DFT results

compound	space group	functional	result
(001) MnAl surface	Pmma	r2SCAN	surface energy γ 1.57 J/m2
Bi3Mn2SbSeS7	Cm	r2SCAN+rVV10, with PBEsol+U's ε∞	highest optical phonon frequency for q → 0 including the nonanalytic term 301 cm^-1